AgCu5(010) in Cmmm, No. 65 (10.9 Å thick layer) was studied in SevenNet-l3i5 (machine-learned potential), where its specific surface energy equals 1.60 J m⁻².
Within DFT-r2SCAN, BaTiV2O8(10-10) in P-3m1, No. 164 (14.3 Å thick layer) is found to have a specific surface energy of 1.22 J m⁻².